amorphous Al₂O₃ film surface with an areal OH density of 7.2/nm², reaction OH* + pyrrole → NC4H4* + H2O, simulation cell cross-section 1.11 nm² by r²SCAN+rVV10 (remark: one patch of a glass that a learned potential made; other bonds change too; the slab has a lower form) → r(Al–N) for the bond formed, product structure 1.96 Å